First-principles data

Compound  System  Theory  Remark  Result
bare Mo(110) surface  reaction MoO2Cl2 → MoO2Cl* + Cl* at a full inhibitor layer of benzenethiol (bound by PhSH → C6H5S* + ½ H2; 2.0 per nm²), 1.54 nm² cell  optB88-vdW//r²SCAN+rVV10  not checked against measurements; the inhibitors move aside, over an unknown barrier  apparent activation energy relative to the separated reactants -1.63 eV; energy barrier with respect to the adsorbed state 0.42 eV; adsorbed-product state energy with respect to the isolated reactants -2.81 eV
hydroxylated hexagonal La2O3(0001), with 10.0 OH per nm²  reaction O-H* + Hf(NMe2)4 → O-Hf(NMe2)3* + HNMe2 (Hf(NMe2)4 = tetrakis(dimethylamido)hafnium) at a full inhibitor layer of butanethiol (bound by BuSH + OH* → C4H9S* + H2O; 5.8 per nm²), less one molecule per cell,, 1.20 nm² cell, gas at 10 Pa  transition-state theory on HSE06-D3(BJ)//r²SCAN+rVV10  not checked against measurements; from a constrained structure, not a true saddle; the final products' energy is unknown; the slab has a lower form; the surface has many forms, and lower ones may exist; with estimated vibrations  base-10 logarithm of the per-site net rate in s⁻¹ at 150 °C, assuming no competing reactions -58.0; base-10 logarithm of the per-site net rate in s⁻¹ at 250 °C, assuming no competing reactions -48.4; base-10 logarithm of the per-site net rate in s⁻¹ at 350 °C, assuming no competing reactions -41.9